DFT results

| formula | space group | system | functional | remark | result |
|---|---|---|---|---|---|
| ordered In0.5Al0.5Cl3 | C2, no. 5 | - | OFR2 | - | effective mass of electrons 0.87 m₀ |
| RaCa2Sb2 | P-3m1, no. 164 | point defect S_Sb, 1 in 12 | TASK | - | M_tot per cell 1 μB; maximum site-projected spin moment 0.025 μB |
| HfCoAl | P31m | neutral Hf-on-Co antisite (9-fold site), 27-atom cell | r2SCAN+rVV10 | - | N(E) within ~0.4 eV of EF 0.607 states/eV per atom |
| WPd5Cu4 | P4/mmm | (110) surface, 5.9 Å film | optB88-vdW | - | theoretical Eg 0.00 eV |
| LaTlSSe | R3m, no. 160 | (11-20) face, 10.7 Å film | HSE06 hybrid DFT | - | ionization energy 4.56 eV |
| Ti5ZnAl2 | C2/m, no. 12 | point defect Sn_Al, 1 in 8 | DFT (PBEsol) | doubtful: it relaxed to a cell whose proportions differ from the given one's by over 8% | substitution energy 0.15 eV |
| La2GeI2 | R-3m, no. 166 | 2D sheet, 2 layers | HISS | - | effective mass of electrons 0.27 m₀ |
| Al2B3As3Sb2 | C2, no. 5 | point defect Sn_Al (site 2 of 2), 1 in 10 | HSE06 hybrid DFT | - | substitution energy 2.15 eV |
| RbInP | C2/m, no. 12 | (010) face, 10.4 Å film | HSE06 hybrid DFT | - | EA 1.98 eV |
| tetragonal molybdenum digermanide | - | - | MS2 | - | N(E) within ~0.4 eV of EF 0.205 states/eV per atom |
| WMo2Se4Te2 | Cm | - | r2SCAN+D3(BJ) | - | average spacing between adjacent layers 6.724 angstrom |
| TaSi | P2_13, no. 198 | (001) face, 10.0 Å film | r2SCAN meta-GGA | - | theoretical Eg 0.00 eV |
| MnTiVSe4 | P1, no. 1 | point defect Zr_Ti, 1 in 4 | HSE06 hybrid DFT | - | theoretical maximum gap around the Fermi energy 0.967 eV; theoretical energy separation between the highest filled and lowest empty states 0.967 eV; M_tot per cell 0.000 μB; maximum site-projected spin moment 4.524 μB |
| Zr2AuGe2 | P4/mbm, no. 127 | - | optB88-vdW | - | N(E) within ~0.4 eV of EF 0.425 states/eV per atom |
| Sc2AsPO6 | R3m | - | SevenNet-0 (machine-learned potential) | - | atomic volume 14.8 Å^3/atom |
| Hf2Se (dihafnium selenide) | P6_3/mmc, no. 194 | (0001) face, 12.2 Å film | DFT (PBEsol) | - | N(E) within ~0.2 eV of EF 1.228 states/eV per atom |